Relaxed structures from a DFT study of interstitial O near the interface of amorphous Al2O3 on amorphous InGa3Zn2O8

They can include metastable forms and reference structures, such as a clean host or a free molecule. Learned potentials proposed many of the starting structures, and made any amorphous part.

A periodic cell (Al52Ga30In10O159Zn20), relaxed in r2SCAN:
271
Lattice="11 0 0 0 11 0 0 0 25.3497" pbc="T T T"
Ga 8.347 3.905 0.249
O 7.851 9.356 0.223
O 0.272 9.887 0.27
In 2.488 3.887 0.433
Zn 7.553 0.31 0.69
Zn 3.595 0.674 0.673
O 5.595 7.184 0.745
Ga 5.523 5.217 0.948
Ga 9.57 9.06 0.932
Ga 3.408 7.32 0.993
O 5.772 3.174 1.202
O 3.666 5.453 1.156
O 8.921 5.46 1.195
O 1.49 7.704 1.192
In 10.958 6.168 1.267
O 8.942 2.828 1.647
O 0.359 0.968 1.736
O 2.986 2.284 1.674
Zn 10.888 2.843 1.715
O 3.288 10.095 1.709
Zn 1.442 9.68 1.879
O 8.976 10.53 2.114
O 6.26 0.327 2.155
O 0.766 4.436 2.337
O 9.855 7.774 2.354
Ga 6.031 2.069 2.606
O 6.007 5.483 2.777
O 3.911 7.816 2.755
Zn 8.305 6.374 2.852
Ga 10.3 0.329 3.12
O 7.247 7.978 3.106
Zn 8.64 3.7 3.308
Ga 5.607 7.263 3.268
Ga 3.845 9.847 3.431
In 7.27 9.993 3.444
Ga 2.826 1.999 3.451
O 0.382 9.796 3.584
O 7.266 2.405 3.944
O 4.651 2.513 3.865
Zn 4.783 4.548 3.884
O 0.97 6.695 3.861
Ga 10.729 8.039 3.975
O 2.86 0.329 4.109
Ga 1.267 4.799 4.083
O 10.05 1.794 4.229
Zn 2.821 7.11 4.314
O 8.691 5.215 4.401
O 5.406 9.785 4.397
O 1.75 2.918 4.583
O 3.114 5.173 4.663
O 8.65 10.629 4.899
O 2.933 8.899 5.022
O 5.098 7.22 5.097
Zn 1.598 10.341 5.1
Ga 8.366 1.482 5.162
Ga 5.54 2.455 5.552
O 5.914 4.267 5.581
O 10.099 7.96 5.677
Zn 10.79 2.847 5.804
O 0.56 4.681 5.844
Ga 4.598 8.838 5.954
O 6.715 1.167 6.148
O 8.875 2.802 6.419
In 7.814 4.889 6.389
Zn 4.843 5.849 6.351
In 2.494 3.827 6.51
O 4.106 2.408 6.745
Zn 10.747 6.255 6.669
In 9.112 9.515 6.656
O 0.607 10.29 6.687
O 4.527 10.43 6.985
O 7.083 9.14 7.188
Ga 6.308 10.784 7.326
O 1.045 2.411 7.409
O 1.329 7.03 7.538
O 9.223 5.695 7.628
O 6.318 6.092 7.6
Zn 1.618 0.555 7.732
O 3.691 5.072 7.722
Ga 0.887 8.746 7.748
O 4.212 8.039 7.765
O 8.924 0.196 7.978
In 8.077 2.09 8.334
Ga 4.519 1.895 8.46
O 7.053 3.868 8.455
O 10.151 8.915 8.505
O 6.155 1.058 8.715
Zn 2.94 6.705 8.652
Ga 3.883 9.763 8.682
Ga 5.451 4.801 8.825
In 6.201 7.813 8.777
O 3.202 0.727 8.924
O 2.053 9.516 8.907
Ga 0.415 2.676 9.157
O 9.67 3.063 9.402
Zn 8.864 4.967 9.382
O 0.283 0.823 9.695
O 4.568 3.274 9.674
O 5.463 9.62 9.683
Ga 9.675 10.773 9.661
O 1.647 3.898 9.816
O 4.963 6.236 9.939
O 7.865 7.371 9.943
Ga 9.621 7.845 9.914
O 10.243 6.208 10.318
Zn 1.929 0.039 10.368
O 8.264 0.777 10.504
Zn 6.333 0.156 10.561
O 2.348 6.919 10.7
Ga 3.137 3.307 10.813
O 9.918 9.409 10.998
O 7.933 4.113 11.109
In 0.884 5.382 11.176
O 3.002 9.821 11.351
O 2.457 1.753 11.553
In 9.177 2.362 11.553
Ga 4.258 6.457 11.659
Zn 7.64 6.665 11.717
O 5.33 1.067 11.996
O 10.865 3.547 11.954
O 3.465 4.687 12.021
Ga 2.175 8.352 11.969
O 8.257 4.928 12.305
O 5.883 7.156 12.345
Zn 3.717 0.182 12.527
Ga 1.103 1.528 12.839
O 10.32 1.026 12.853
Ga 9.836 9.159 12.859
O 8.384 8.01 13.007
O 0.599 8.329 13.016
O 3.393 7.473 13.061
Ga 6.18 1.922 13.344
O 0.659 5.624 13.285
O 2.006 0.061 13.529
O 8.039 2.22 13.508
O 5.999 3.746 13.6
Ga 6.61 8.386 13.554
Al 0.007 4.051 13.655
Zn 4.126 4.237 13.747
O 6.463 10.177 13.781
Al 7.805 4.13 13.875
O 1.243 2.861 14.061
Al 0.705 7.045 14.278
O 9.72 10.05 14.475
Ga 9.471 0.956 14.615
O 9.525 4.066 14.607
O 7.484 5.649 14.818
Al 3.712 7.53 14.867
O 4.208 5.75 15.042
O 5.511 1.468 15.083
O 5.774 7.677 15.119
O 3.395 9.332 15.125
Al 2.041 10.499 15.176
O 2.066 6.813 15.322
O 10.328 7.298 15.314
Al 6.438 10.946 15.333
O 3.286 3.475 15.479
Al 5.875 5.856 15.656
Al 1.459 2.546 15.841
Al 8.767 6.538 15.75
O 8.051 0.46 15.883
O 10.549 1.933 15.902
Al 2.541 5.151 15.897
O 2.315 1.001 16.043
Al 9.991 9.011 15.966
O 0.85 4.301 16.122
O 8.302 8.264 16.121
O 0.713 9.678 16.056
Al 4.789 2.763 16.163
Al 9.881 3.623 16.405
O 5.842 4.176 16.479
O 5.765 9.867 16.532
Al 6.636 8.279 16.752
Al 4.108 9.393 16.767
O 8.15 2.919 16.947
O 9.036 5.226 16.942
O 4.093 7.678 17.028
O 6.735 6.428 17.191
Al 7.368 4.46 17.368
Al 8.043 1.262 17.478
O 2.7 5.326 17.638
O 4.382 1.989 17.655
O 2.945 10.243 17.652
O 1.615 2.562 17.813
Al 1.199 9.651 17.793
Al 2.755 1.068 17.927
O 10.264 9.14 18.108
O 10.373 3.489 18.231
Al 2.937 7.001 18.169
O 1.48 7.987 18.248
O 6.616 0.66 18.327
Al 1.244 4.37 18.259
O 9.437 0.84 18.482
O 6.927 8.59 18.478
O 0.963 0.23 18.607
Al 0 1.833 18.569
O 0.19 5.769 18.573
Al 7.327 6.881 18.947
Al 9.541 5.091 18.969
Al 10.831 7.464 18.965
O 7.584 4.817 19.089
O 9.07 6.904 19.108
Al 5.217 1.598 19.209
Al 9.535 10.272 19.349
Al 6.457 10.11 19.401
O 3.487 0.972 19.668
O 4.802 9.386 19.653
O 3.535 6.836 19.799
O 6.046 2.946 20.128
O 1.932 4.279 20.051
O 6.036 6.477 20.098
O 8.043 10.114 20.239
O 0.535 1.91 20.283
Al 1.056 0.165 20.495
Al 6.221 4.733 20.526
O 5.802 0.499 20.622
Al 4.979 7.863 20.648
O 2.185 9.763 20.593
O 9.864 4.726 20.686
O 0.273 7.513 20.683
Al 3.856 10.505 20.675
Al 3.006 5.506 20.809
O 10.515 10.33 20.784
Al 1.376 3.069 21.238
O 4.439 4.62 21.383
Al 6.649 1.854 21.483
Al 0.125 5.845 21.546
Al 1.813 8.163 21.539
O 6.323 8.615 21.622
O 1.883 6.261 21.939
O 3.669 8.224 21.899
Al 7.691 9.588 21.9
O 8.33 2.364 21.981
O 7.26 4.897 22.033
O 2.754 2.468 22.247
Al 8.952 4.238 22.158
O 1.088 0.399 22.291
O 0.482 3.997 22.409
O 3.997 10.953 22.48
Al 10.703 10.178 22.604
Al 4.196 3.416 22.665
O 9.173 9.061 22.73
O 5.696 2.488 22.843
O 9.851 6.047 22.773
O 7.184 0.108 22.863
Al 2.561 0.843 23.046
O 0.888 8.824 23.042
O 5.062 6.39 23.449
Al 8.517 1.367 23.465
Al 6.637 5.767 23.452
Al 4.272 7.912 23.495
Al 5.453 10.801 23.526
Al 9.303 7.478 23.56
O 10.017 0.482 23.881
O 9.304 3.79 23.961
Al 0.071 3.978 24.086
O 7.635 7.11 24.051
O 5.438 9.144 24.16
O 4.084 3.495 24.428
O 2.938 8.009 24.64
O 2.151 0.571 24.701
Al 5.747 2.602 24.765
O 6.679 4.577 24.831
Al 1.109 8.375 24.783
O 5.164 0.872 24.893
O 7.578 1.922 24.873
O 0.953 5.176 25.013
O 10.317 7.692 25.004
O 0.539 2.604 25.096
Al 6.631 8.19 25.078
Al 0.439 0.752 25.227

A periodic cell (Al52Ga30In10O159Zn20, charge +1, net moment 1 μB), relaxed in r2SCAN:
271
Lattice="11 0 0 0 11 0 0 0 25.3497" pbc="T T T"
Ga 8.348 3.903 0.237
O 7.848 9.368 0.218
O 0.267 9.901 0.273
In 2.498 3.901 0.425
Zn 7.538 0.317 0.689
Zn 3.593 0.683 0.671
O 5.598 7.195 0.737
Ga 5.527 5.229 0.946
Ga 9.57 9.081 0.919
Ga 3.417 7.335 0.988
O 5.778 3.187 1.202
O 3.67 5.466 1.157
O 8.927 5.464 1.169
In 10.961 6.184 1.247
O 1.496 7.72 1.19
O 8.958 2.829 1.63
O 0.359 0.984 1.745
O 2.982 2.295 1.667
Zn 10.904 2.863 1.699
O 3.285 10.104 1.709
Zn 1.438 9.701 1.876
O 8.968 10.547 2.113
O 6.25 0.343 2.163
O 0.766 4.457 2.332
O 9.851 7.789 2.334
Ga 6.027 2.086 2.608
O 6.003 5.496 2.782
Zn 8.296 6.395 2.796
O 3.914 7.826 2.758
Ga 10.282 0.362 3.121
O 7.246 7.989 3.113
Zn 8.654 3.707 3.279
Ga 5.606 7.274 3.284
Ga 2.813 2.01 3.442
Ga 3.848 9.862 3.426
In 7.265 10.006 3.438
O 0.369 9.822 3.575
O 7.261 2.443 3.939
O 4.637 2.533 3.859
Zn 4.768 4.564 3.877
O 0.951 6.71 3.88
Ga 10.718 8.066 3.951
O 2.871 0.345 4.113
Ga 1.259 4.809 4.075
O 10.027 1.825 4.247
Zn 2.804 7.127 4.296
O 8.699 5.24 4.35
O 5.403 9.789 4.398
O 1.745 2.932 4.582
O 3.106 5.193 4.675
O 8.633 10.666 4.896
O 2.924 8.909 5.02
O 5.106 7.225 5.115
Zn 1.589 10.352 5.075
Ga 8.335 1.516 5.169
Ga 5.497 2.458 5.548
O 5.887 4.266 5.602
O 10.102 8.017 5.663
Zn 10.754 2.875 5.809
O 0.543 4.691 5.835
Ga 4.588 8.847 5.946
O 6.68 1.18 6.134
In 7.797 4.943 6.283
O 8.82 2.849 6.442
Zn 4.793 5.855 6.36
In 2.471 3.851 6.509
Zn 10.749 6.301 6.591
In 9.091 9.551 6.64
O 0.614 10.343 6.678
O 4.068 2.417 6.75
O 4.513 10.429 6.991
O 7.071 9.159 7.174
Ga 6.292 10.804 7.324
O 1.007 2.439 7.426
O 9.196 5.758 7.52
O 1.293 7.06 7.527
O 6.299 6.057 7.588
Zn 1.673 0.607 7.657
Ga 0.875 8.786 7.713
O 3.655 5.088 7.751
O 4.194 8.03 7.77
O 8.894 0.235 7.973
In 8.062 2.137 8.37
Ga 4.494 1.909 8.465
O 10.141 8.96 8.497
O 6.146 1.096 8.707
O 7.104 3.94 8.696
Zn 2.879 6.72 8.661
In 6.186 7.815 8.725
Ga 3.871 9.753 8.685
O 3.182 0.73 8.906
Ga 5.434 4.819 8.857
O 2.04 9.508 8.899
Ga 0.385 2.673 9.175
Zn 8.853 5.03 9.246
O 9.649 3.118 9.475
Ga 9.66 10.764 9.636
O 4.535 3.283 9.677
O 5.476 9.631 9.656
O 0.232 0.848 9.76
O 1.604 3.873 9.888
O 7.875 7.36 9.861
Ga 9.637 7.854 9.889
O 5.004 6.255 9.978
Zn 1.904 0.024 10.331
O 10.193 6.189 10.303
Zn 6.338 0.159 10.538
O 8.264 0.788 10.511
O 2.317 6.878 10.703
Ga 3.118 3.288 10.845
O 9.886 9.4 10.993
O 8.035 4.169 11.206
In 0.813 5.352 11.218
O 2.997 9.791 11.298
O 2.469 1.695 11.541
In 9.285 2.244 11.615
Zn 7.572 6.825 11.645
Ga 4.238 6.444 11.674
Ga 2.163 8.336 11.949
O 5.35 1.031 11.995
O 3.507 4.66 12.039
O 10.76 3.608 12.09
O 8.045 4.945 12.289
O 5.861 7.17 12.392
Zn 3.754 0.107 12.494
O 10.376 0.902 12.875
Ga 1.162 1.396 12.857
Ga 9.841 9.164 12.863
O 8.375 8.014 13.003
O 0.585 8.314 12.995
O 3.378 7.474 13.06
O 0.717 5.614 13.307
Ga 6.203 1.832 13.373
O 8.071 2.167 13.513
O 2.077 10.952 13.537
O 6.029 3.67 13.611
Ga 6.614 8.39 13.61
Al 0.11 4.045 13.831
Zn 4.161 4.198 13.758
O 6.471 10.183 13.825
O 1.317 2.755 14.009
Al 7.801 4.05 13.97
Al 0.723 7.051 14.279
O 9.707 10.01 14.504
O 9.502 4.053 14.61
Ga 9.493 0.904 14.655
O 7.473 5.618 14.824
Al 3.721 7.518 14.868
O 4.211 5.734 15.029
O 5.524 1.445 15.118
O 5.785 7.66 15.151
O 3.45 9.302 15.165
Al 2.094 10.455 15.209
O 2.078 6.829 15.335
O 10.335 7.274 15.308
Al 6.442 10.925 15.394
O 3.294 3.461 15.483
Al 5.866 5.847 15.682
Al 8.776 6.511 15.743
Al 1.498 2.528 15.805
O 0.81 4.295 15.835
O 8.061 0.444 15.914
O 10.561 1.927 15.891
Al 2.519 5.142 15.86
O 2.33 0.982 16.042
Al 10.005 8.977 15.992
O 8.312 8.229 16.132
O 0.733 9.648 16.052
Al 4.792 2.748 16.179
Al 9.871 3.61 16.402
O 5.843 4.162 16.489
O 5.784 9.83 16.581
Al 6.66 8.25 16.788
Al 4.131 9.341 16.826
O 8.151 2.915 16.946
O 9.045 5.215 16.948
O 4.105 7.624 17.059
O 6.742 6.4 17.215
Al 7.369 4.46 17.384
Al 8.039 1.26 17.5
O 2.637 5.289 17.608
O 2.945 10.226 17.644
O 4.378 1.978 17.667
O 1.621 2.597 17.764
Al 1.206 9.638 17.794
Al 2.755 1.056 17.921
O 10.269 9.137 18.1
O 10.403 3.494 18.206
Al 2.917 6.958 18.168
O 6.615 0.652 18.34
O 1.478 7.972 18.253
Al 1.28 4.346 18.387
O 9.45 0.846 18.477
Al 0.009 1.828 18.541
O 6.95 8.563 18.512
O 0.979 0.241 18.578
O 0.212 5.748 18.6
Al 9.552 5.081 18.976
Al 7.342 6.857 18.977
Al 10.84 7.452 18.979
O 7.601 4.8 19.105
O 9.087 6.888 19.113
Al 5.211 1.583 19.219
Al 9.543 10.278 19.343
Al 6.458 10.085 19.426
O 4.784 9.373 19.612
O 3.469 0.964 19.67
O 3.534 6.797 19.79
O 6.048 2.923 20.139
O 1.972 4.259 20.096
O 6.037 6.454 20.109
O 8.057 10.148 20.238
O 0.559 1.923 20.25
Al 1.076 0.174 20.478
Al 6.22 4.71 20.543
O 5.777 0.474 20.625
Al 4.978 7.854 20.62
O 2.186 9.76 20.585
O 9.879 4.711 20.691
O 0.275 7.507 20.695
Al 3.864 10.493 20.672
O 10.535 10.335 20.766
Al 3.026 5.508 20.856
Al 1.388 3.041 21.269
O 4.455 4.609 21.405
Al 6.655 1.82 21.492
Al 1.812 8.169 21.541
Al 0.132 5.838 21.564
O 6.332 8.648 21.552
O 3.677 8.219 21.879
Al 7.701 9.603 21.893
O 8.334 2.361 21.97
O 7.266 4.891 22.038
O 1.887 6.267 21.958
Al 8.949 4.223 22.152
O 1.09 0.425 22.273
O 2.769 2.456 22.263
O 0.499 3.996 22.415
O 3.994 10.938 22.483
Al 10.709 10.194 22.591
Al 4.21 3.399 22.675
O 9.181 9.07 22.718
O 7.185 0.127 22.847
O 9.854 6.039 22.783
O 5.702 2.467 22.85
Al 2.564 0.83 23.049
O 0.899 8.848 23.039
Al 6.642 5.773 23.449
O 5.07 6.403 23.435
Al 8.532 1.391 23.468
Al 4.274 7.92 23.483
Al 5.455 10.812 23.522
Al 9.309 7.484 23.551
O 10.025 0.492 23.875
O 9.309 3.763 23.95
O 7.639 7.123 24.036
Al 0.073 3.979 24.086
O 5.453 9.147 24.131
O 4.098 3.498 24.434
O 2.944 8.024 24.634
O 2.147 0.56 24.701
Al 5.753 2.602 24.771
O 6.684 4.587 24.829
Al 1.115 8.394 24.78
O 5.17 0.869 24.901
O 7.578 1.928 24.874
O 0.956 5.181 25.007
O 10.325 7.707 24.993
O 0.552 2.609 25.093
Al 6.634 8.198 25.066
Al 0.439 0.76 25.228

A periodic cell (Al52Ga30In10O159Zn20, charge +1, net moment 1 μB), relaxed in r2SCAN:
271
Lattice="11 0 0 0 11 0 0 0 25.3497" pbc="T T T"
Ga 8.348 3.902 0.236
O 7.849 9.369 0.217
O 0.267 9.902 0.271
In 2.497 3.903 0.425
Zn 7.539 0.318 0.688
Zn 3.593 0.684 0.669
O 5.601 7.196 0.738
Ga 5.527 5.23 0.946
Ga 9.57 9.082 0.918
Ga 3.415 7.337 0.988
O 5.778 3.188 1.202
O 3.671 5.468 1.154
O 8.928 5.463 1.169
In 10.961 6.184 1.247
O 1.496 7.721 1.189
O 8.959 2.828 1.629
O 0.359 0.984 1.744
O 2.983 2.296 1.665
Zn 10.904 2.863 1.699
O 3.285 10.105 1.707
Zn 1.437 9.704 1.875
O 8.968 10.548 2.112
O 6.25 0.344 2.161
O 0.769 4.458 2.329
O 9.851 7.79 2.333
Ga 6.026 2.087 2.607
O 6.003 5.497 2.781
Zn 8.296 6.396 2.795
O 3.914 7.827 2.757
Ga 10.281 0.363 3.12
O 7.247 7.989 3.116
Zn 8.653 3.707 3.277
Ga 5.606 7.275 3.282
Ga 2.813 2.011 3.44
Ga 3.848 9.862 3.424
In 7.264 10.006 3.437
O 0.369 9.822 3.574
O 7.262 2.443 3.937
O 4.637 2.534 3.858
Zn 4.769 4.564 3.877
O 0.951 6.71 3.877
Ga 10.719 8.066 3.95
O 2.87 0.346 4.111
Ga 1.26 4.809 4.074
O 10.027 1.827 4.246
O 8.699 5.241 4.348
Zn 2.804 7.128 4.296
O 5.402 9.79 4.397
O 1.744 2.932 4.58
O 3.106 5.193 4.674
O 8.634 10.667 4.894
O 2.923 8.91 5.019
O 5.103 7.225 5.113
Zn 1.589 10.353 5.074
Ga 8.335 1.517 5.169
Ga 5.497 2.458 5.547
O 5.887 4.266 5.601
O 10.103 8.018 5.661
Zn 10.754 2.875 5.808
O 0.543 4.692 5.834
Ga 4.587 8.848 5.945
O 6.68 1.18 6.132
In 7.797 4.943 6.281
O 8.82 2.85 6.44
Zn 4.794 5.856 6.36
In 2.47 3.852 6.508
Zn 10.749 6.301 6.591
In 9.091 9.551 6.638
O 4.068 2.417 6.749
O 0.612 10.345 6.676
O 4.513 10.43 6.99
O 7.071 9.159 7.172
Ga 6.292 10.805 7.324
O 1.007 2.439 7.424
O 9.196 5.759 7.518
O 1.294 7.061 7.524
O 6.299 6.058 7.587
Zn 1.671 0.606 7.657
O 3.655 5.089 7.75
Ga 0.874 8.787 7.71
O 4.194 8.03 7.769
O 8.892 0.235 7.971
In 8.061 2.138 8.369
Ga 4.493 1.91 8.464
O 10.14 8.961 8.495
O 6.145 1.097 8.705
O 7.104 3.941 8.695
Zn 2.878 6.721 8.659
In 6.185 7.815 8.724
Ga 3.871 9.754 8.684
O 3.181 0.731 8.905
Ga 5.434 4.82 8.856
O 2.039 9.509 8.896
Ga 0.385 2.674 9.173
Zn 8.852 5.031 9.245
O 9.649 3.119 9.473
Ga 9.659 10.765 9.634
O 4.535 3.284 9.676
O 5.476 9.632 9.654
O 0.231 0.848 9.757
O 1.604 3.873 9.886
O 7.875 7.359 9.86
Ga 9.637 7.854 9.888
O 5.004 6.255 9.977
Zn 1.903 0.024 10.329
O 10.194 6.19 10.3
Zn 6.338 0.161 10.537
O 8.264 0.789 10.509
O 2.317 6.878 10.701
Ga 3.118 3.289 10.843
O 9.886 9.4 10.991
O 8.035 4.169 11.204
In 0.813 5.352 11.217
O 2.997 9.791 11.295
O 2.469 1.696 11.539
In 9.284 2.246 11.613
Zn 7.572 6.825 11.644
Ga 4.238 6.445 11.672
Ga 2.162 8.337 11.947
O 5.35 1.032 11.994
O 3.507 4.661 12.037
O 10.761 3.609 12.089
O 8.046 4.946 12.289
O 5.861 7.172 12.39
Zn 3.753 0.109 12.491
O 10.375 0.903 12.873
Ga 1.161 1.398 12.855
Ga 9.841 9.165 12.861
O 8.375 8.014 13.002
O 0.585 8.315 12.994
O 3.378 7.475 13.058
O 0.717 5.615 13.306
Ga 6.203 1.833 13.371
O 8.071 2.168 13.511
O 2.076 10.953 13.535
O 6.029 3.671 13.612
Ga 6.614 8.391 13.608
Al 0.11 4.046 13.83
Zn 4.161 4.199 13.757
O 6.471 10.184 13.824
O 1.317 2.756 14.008
Al 7.8 4.051 13.968
Al 0.723 7.052 14.277
O 9.707 10.011 14.503
O 9.502 4.054 14.609
Ga 9.493 0.905 14.653
O 7.473 5.618 14.824
Al 3.721 7.519 14.866
O 4.211 5.735 15.027
O 5.524 1.445 15.117
O 5.784 7.661 15.15
O 3.45 9.303 15.163
Al 2.094 10.456 15.206
O 2.077 6.831 15.334
O 10.335 7.275 15.306
Al 6.443 10.925 15.393
O 3.294 3.462 15.482
Al 5.866 5.848 15.68
Al 8.776 6.511 15.741
Al 1.498 2.528 15.803
O 0.81 4.296 15.834
O 8.061 0.445 15.914
O 10.561 1.927 15.889
Al 2.519 5.144 15.858
O 2.33 0.983 16.041
Al 10.005 8.978 15.991
O 8.312 8.23 16.131
O 0.733 9.649 16.05
Al 4.792 2.75 16.178
Al 9.871 3.611 16.401
O 5.842 4.164 16.488
O 5.784 9.831 16.58
Al 6.66 8.251 16.787
Al 4.131 9.342 16.824
O 8.151 2.917 16.945
O 9.045 5.217 16.947
O 4.105 7.625 17.058
O 6.742 6.401 17.213
Al 7.368 4.461 17.383
Al 8.039 1.262 17.499
O 2.637 5.29 17.606
O 2.945 10.227 17.643
O 4.378 1.979 17.665
O 1.621 2.598 17.763
Al 1.206 9.639 17.792
Al 2.755 1.057 17.919
O 10.269 9.139 18.099
O 10.403 3.495 18.205
Al 2.917 6.96 18.166
O 6.615 0.653 18.339
O 1.478 7.973 18.252
Al 1.28 4.347 18.386
O 9.45 0.848 18.476
Al 0.009 1.829 18.539
O 6.95 8.564 18.51
O 0.979 0.242 18.577
O 0.212 5.749 18.6
Al 9.552 5.082 18.975
Al 7.341 6.858 18.976
Al 10.84 7.453 18.978
O 7.601 4.801 19.104
O 9.087 6.889 19.112
Al 5.211 1.584 19.217
Al 9.543 10.279 19.342
Al 6.458 10.085 19.424
O 4.784 9.374 19.611
O 3.469 0.965 19.669
O 3.534 6.798 19.788
O 6.047 2.925 20.138
O 1.972 4.26 20.094
O 6.037 6.455 20.108
O 0.559 1.924 20.249
O 8.057 10.149 20.237
Al 1.077 0.175 20.477
Al 6.22 4.712 20.542
O 5.777 0.474 20.624
Al 4.978 7.855 20.619
O 2.187 9.76 20.584
O 9.879 4.712 20.689
O 0.275 7.508 20.694
Al 3.864 10.494 20.671
O 10.536 10.336 20.764
Al 3.026 5.509 20.854
Al 1.388 3.041 21.267
O 4.455 4.611 21.405
Al 6.654 1.821 21.491
Al 1.812 8.17 21.54
Al 0.132 5.838 21.562
O 6.332 8.649 21.55
O 3.678 8.219 21.878
Al 7.701 9.604 21.892
O 8.334 2.362 21.968
O 7.266 4.892 22.037
O 1.887 6.267 21.956
Al 8.949 4.223 22.151
O 1.09 0.426 22.271
O 2.769 2.457 22.262
O 0.499 3.996 22.413
O 3.994 10.939 22.482
Al 10.71 10.195 22.59
Al 4.209 3.4 22.675
O 9.181 9.071 22.717
O 7.185 0.128 22.846
O 5.702 2.468 22.849
O 9.854 6.039 22.782
Al 2.564 0.83 23.048
O 0.899 8.849 23.038
Al 6.642 5.774 23.448
O 5.071 6.404 23.438
Al 8.532 1.393 23.467
Al 9.31 7.485 23.55
Al 4.274 7.921 23.482
Al 5.455 10.813 23.521
O 10.025 0.493 23.873
O 9.309 3.762 23.948
O 7.64 7.124 24.035
Al 0.074 3.98 24.085
O 5.454 9.148 24.13
O 4.098 3.499 24.433
O 2.945 8.025 24.634
O 2.147 0.561 24.7
Al 5.752 2.603 24.77
O 6.684 4.588 24.828
Al 1.115 8.395 24.779
O 5.17 0.87 24.9
O 7.578 1.929 24.873
O 0.956 5.182 25.005
O 10.325 7.708 24.992
O 0.552 2.61 25.092
Al 6.635 8.198 25.065
Al 0.439 0.761 25.227
